{"compound": "an isolated pair of neutral Li and B atoms", "system": "lowest electronic state found", "method": "scalar-relativistic r²SCAN", "E(HOMO) at a distance of 0.05 Å [eV]": -9.33, "E(HOMO) at a distance of 0.07 Å [eV]": -10.63, "E(HOMO) at a distance of 0.1 Å [eV]": -11.00, "E(HOMO) at a distance of 0.125 Å [eV]": -10.56, "E(HOMO) at a distance of 0.15 Å [eV]": -10.15, "E(HOMO) at a distance of 0.2 Å [eV]": -9.59}
{"compound": "hydrogen–chlorine neutral-atom pair in isolation", "system": "lowest electronic state found", "method": "scalar-relativistic r²SCAN", "E(HOMO) at a distance of 0.6 Å [eV]": -8.91, "E(HOMO) at a distance of 0.7 Å [eV]": -8.81, "E(HOMO) at a distance of 0.8 Å [eV]": -8.73, "E(HOMO) at a distance of 0.9 Å [eV]": -8.65, "E(HOMO) at a distance of 1 Å [eV]": -8.58, "E(HOMO) at a distance of 1.1 Å [eV]": -8.50}
{"compound": "helium–tin neutral-atom pair in isolation", "system": "lowest electronic state found", "method": "scalar-relativistic r²SCAN", "E(HOMO) at a distance of 0.8 Å [eV]": -5.48, "E(HOMO) at a distance of 0.9 Å [eV]": -5.22, "E(HOMO) at a distance of 1 Å [eV]": -5.04, "E(HOMO) at a distance of 1.1 Å [eV]": -4.90, "E(HOMO) at a distance of 1.2 Å [eV]": -4.78, "E(HOMO) at a distance of 1.3 Å [eV]": -4.68}
{"compound": "germanium–mercury neutral-atom pair in isolation", "system": "lowest electronic state found", "method": "scalar-relativistic r²SCAN", "E(HOMO) at a distance of 0.35 Å [eV]": -3.58, "E(HOMO) at a distance of 0.4 Å [eV]": -4.90, "E(HOMO) at a distance of 0.45 Å [eV]": -5.46, "E(HOMO) at a distance of 0.5 Å [eV]": -5.33, "E(HOMO) at a distance of 0.6 Å [eV]": -5.43, "E(HOMO) at a distance of 0.7 Å [eV]": -5.80}
{"compound": "bromine–hafnium neutral-atom pair in isolation", "system": "lowest electronic state found", "method": "scalar-relativistic r²SCAN", "E(HOMO) at a distance of 0.35 Å [eV]": -2.64, "E(HOMO) at a distance of 0.4 Å [eV]": -2.35, "E(HOMO) at a distance of 0.45 Å [eV]": -2.16, "E(HOMO) at a distance of 0.5 Å [eV]": -2.27, "E(HOMO) at a distance of 0.6 Å [eV]": -3.40, "E(HOMO) at a distance of 0.7 Å [eV]": -3.43}
{"compound": "manganese–bismuth neutral-atom pair in isolation", "system": "lowest electronic state found", "method": "scalar-relativistic r²SCAN", "E(HOMO) at a distance of 0.8 Å [eV]": -4.55, "E(HOMO) at a distance of 0.9 Å [eV]": -4.89, "E(HOMO) at a distance of 1 Å [eV]": -5.48, "E(HOMO) at a distance of 1.1 Å [eV]": -5.28, "E(HOMO) at a distance of 1.2 Å [eV]": -5.29, "E(HOMO) at a distance of 1.3 Å [eV]": -4.67}
{"compound": "strontium–yttrium neutral-atom pair in isolation", "system": "lowest electronic state found", "method": "scalar-relativistic r²SCAN", "E(HOMO) at a distance of 0.7 Å [eV]": -3.97, "E(HOMO) at a distance of 0.8 Å [eV]": -4.11, "E(HOMO) at a distance of 0.9 Å [eV]": -4.19, "E(HOMO) at a distance of 1 Å [eV]": -4.07, "E(HOMO) at a distance of 1.1 Å [eV]": -4.00, "E(HOMO) at a distance of 1.2 Å [eV]": -3.47}
{"compound": "mercury–bismuth neutral-atom pair in isolation", "system": "lowest electronic state found", "method": "scalar-relativistic r²SCAN", "E(HOMO) at a distance of 1 Å [eV]": -1.97, "E(HOMO) at a distance of 1.1 Å [eV]": -4.15, "E(HOMO) at a distance of 1.2 Å [eV]": -6.24, "E(HOMO) at a distance of 1.3 Å [eV]": -5.82, "E(HOMO) at a distance of 1.4 Å [eV]": -5.47, "E(HOMO) at a distance of 1.5 Å [eV]": -5.19}
{"compound": "W–W pair (neutral atoms, isolated)", "system": "lowest electronic state found", "method": "scalar-relativistic r²SCAN", "E(HOMO) at a distance of 1.6 Å [eV]": -4.42, "E(HOMO) at a distance of 1.8 Å [eV]": -4.39, "E(HOMO) at a distance of 2 Å [eV]": -4.11}
{"compound": "xenon–rhenium neutral-atom pair in isolation", "system": "lowest electronic state found", "method": "scalar-relativistic r²SCAN", "E(HOMO) at a distance of 0.4 Å [eV]": -2.75, "E(HOMO) at a distance of 0.45 Å [eV]": -5.37, "E(HOMO) at a distance of 0.5 Å [eV]": -3.78, "E(HOMO) at a distance of 0.6 Å [eV]": -1.35, "E(HOMO) at a distance of 0.7 Å [eV]": -3.31, "E(HOMO) at a distance of 0.8 Å [eV]": -3.69}
{"compound": "vanadium–lanthanum neutral-atom pair in isolation", "system": "lowest electronic state found", "method": "scalar-relativistic r²SCAN", "E(HOMO) at a distance of 0.7 Å [eV]": -3.97, "E(HOMO) at a distance of 0.8 Å [eV]": -3.51, "E(HOMO) at a distance of 0.9 Å [eV]": -3.60, "E(HOMO) at a distance of 1 Å [eV]": -4.44, "E(HOMO) at a distance of 1.1 Å [eV]": -3.68, "E(HOMO) at a distance of 1.2 Å [eV]": -3.54}
{"compound": "silver–hafnium neutral-atom pair in isolation", "system": "lowest electronic state found", "method": "scalar-relativistic r²SCAN", "E(HOMO) at a distance of 1.5 Å [eV]": -3.72, "E(HOMO) at a distance of 1.6 Å [eV]": -3.55, "E(HOMO) at a distance of 1.8 Å [eV]": -3.36, "E(HOMO) at a distance of 2 Å [eV]": -3.37, "E(HOMO) at a distance of 2.2 Å [eV]": -3.43, "E(HOMO) at a distance of 2.4 Å [eV]": -3.77}
{"compound": "an isolated pair of neutral Ar and Pt atoms", "system": "lowest electronic state found", "method": "scalar-relativistic r²SCAN", "E(HOMO) at a distance of 0.3 Å [eV]": -3.98, "E(HOMO) at a distance of 0.35 Å [eV]": -3.79, "E(HOMO) at a distance of 0.4 Å [eV]": -3.48, "E(HOMO) at a distance of 0.45 Å [eV]": -3.26, "E(HOMO) at a distance of 0.5 Å [eV]": -3.09, "E(HOMO) at a distance of 0.6 Å [eV]": -3.04}
{"compound": "argon–yttrium neutral-atom pair in isolation", "system": "lowest electronic state found", "method": "scalar-relativistic r²SCAN", "E(HOMO) at a distance of 0.25 Å [eV]": -3.58, "E(HOMO) at a distance of 0.3 Å [eV]": -3.54, "E(HOMO) at a distance of 0.35 Å [eV]": -3.17, "E(HOMO) at a distance of 0.4 Å [eV]": -2.99, "E(HOMO) at a distance of 0.45 Å [eV]": -2.74, "E(HOMO) at a distance of 0.5 Å [eV]": -2.78}
{"compound": "an isolated pair of neutral Sc and Y atoms", "system": "lowest electronic state found", "method": "scalar-relativistic r²SCAN", "E(HOMO) at a distance of 1.2 Å [eV]": -3.80, "E(HOMO) at a distance of 1.3 Å [eV]": -3.10, "E(HOMO) at a distance of 1.4 Å [eV]": -2.65, "E(HOMO) at a distance of 1.5 Å [eV]": -2.37, "E(HOMO) at a distance of 1.6 Å [eV]": -2.23, "E(HOMO) at a distance of 1.8 Å [eV]": -2.29}
{"compound": "an isolated pair of neutral Ca and Re atoms", "system": "lowest electronic state found", "method": "scalar-relativistic r²SCAN", "E(HOMO) at a distance of 0.3 Å [eV]": -4.60, "E(HOMO) at a distance of 0.35 Å [eV]": -4.67, "E(HOMO) at a distance of 0.4 Å [eV]": -4.29, "E(HOMO) at a distance of 0.45 Å [eV]": -4.00, "E(HOMO) at a distance of 0.5 Å [eV]": -3.90, "E(HOMO) at a distance of 0.6 Å [eV]": -3.92}